According to ωB97X-D3(BJ), the TS of the RuCl3 + HCl abstraction channel in the gas-phase reaction of H atoms with RuCl4 (doublet-state reaction) has a magnitude of ν<sub>imag</sub> of 274 cm-1, a ruthenium–hydrogen interatomic distance for the additional bond joining the reactants of 1.56 Å, a Mayer bond order (MBO) of the additional Ru–H bond linking the reactants of 0.78, a q<sub>Hirshfeld</sub> (first reactant fragment) of -0.05 e and a net spin population (α − β) on the first reactant moiety of 1.02.
At the ωB97X-D3(BJ) level, the transition state of the gas-phase ligand exchange Ni(CH2CHCH2)Cp + Al(CH3)3 → Ni(CH3)Cp + Al(CH2CHCH2)(CH3)2 (singlet path, step 1 of 2) (remark: spin-contaminated) shows a magnitude of ν<sub>imag</sub> of 146 cm-1, a nickel–aluminum interatomic distance for the additional bond joining the reactants of 2.63 Å, a Mayer bond order (MBO) of the additional Ni–Al bond linking the reactants of 0.18, a q<sub>Hirshfeld</sub> (first reactant fragment) of 0.23 e and a magnitude of the net spin population on the first reactant's atoms of 0.01.
At the ωB97X-D3(BJ) level, the transition state of the gas-phase abstraction MoO2F2 + CH3 → MoO2F + CH3F (doublet path) shows a magnitude of ν<sub>imag</sub> of 1000 cm-1, a molybdenum–carbon interatomic distance for the additional bond joining the reactants of 3.45 Å, a Mayer bond order (MBO) of the additional Mo–C bond linking the reactants of 0.29, a q<sub>Hirshfeld</sub> (first reactant fragment) of -0.22 e and a net spin population (α − β) on the first reactant moiety of 0.54.
At the ωB97X-D3(BJ) level, the transition state of the gas-phase reaction CH3CH2OH + cyclo[OSiH2OSiH2OSiH2] → CH3CH2OSiH2OSiH2OSiH2OH (singlet path; second reactant: a molecular model of a siloxane ring of three Si; surface modeled: silica) shows a magnitude of ν<sub>imag</sub> of 825 cm-1 and a q<sub>Hirshfeld</sub> (first reactant fragment) of 0.22 e.
According to ωB97X-D3(BJ), the transition structure for formation of WClF<sub>5</sub> and TiCl<sub>3</sub>F via gas-phase ligand exchange of WF<sub>6</sub> with TiCl<sub>4</sub> (singlet path, step 2 of 2) has a magnitude of ν<sub>imag</sub> of 30 cm-1 and a q<sub>Hirshfeld</sub> (first reactant fragment) of -0.03 e.
According to ωB97X-D3(BJ), the gas-phase transition state [WCl<sub>5</sub>···B(OH)(OSiH<sub>3</sub>)<sub>2</sub>]‡ leading to W(OB(OSiH<sub>3</sub>)<sub>2</sub>)Cl<sub>4</sub> + HCl (doublet path; second reactant: a molecular model of boron's hydroxyl; surface modeled: silica) has a magnitude of ν<sub>imag</sub> of 975 cm-1, a q<sub>Hirshfeld</sub> (first reactant fragment) of 0.02 e and a net spin population (α − β) on the first reactant moiety of 0.99.
According to ωB97X-D3(BJ), the transition state of the gas-phase silylation Al(CH3)3 + SiH4 → Al(SiH3)(CH3)2 + CH4 (singlet path) has a magnitude of ν<sub>imag</sub> of 1375 cm-1, an aluminum–hydrogen interatomic distance for the additional bond joining the reactants of 1.67 Å, a Mayer bond order (MBO) of the additional Al–H bond linking the reactants of 0.27 and a q<sub>Hirshfeld</sub> (first reactant fragment) of 0.03 e.
According to ωB97X-D3(BJ), the transition state of the gas-phase protolysis Rh(CH2CHCH2)(CO)2 + HI → RhI(CO)2 + CH3CHCH2 (singlet path, step 2 of 2) has a magnitude of ν<sub>imag</sub> of 717 cm-1, a rhodium–hydrogen interatomic distance for the additional bond joining the reactants of 1.60 Å, a Mayer bond order (MBO) of the additional Rh–H bond linking the reactants of 0.60 and a q<sub>Hirshfeld</sub> (first reactant fragment) of 0.36 e.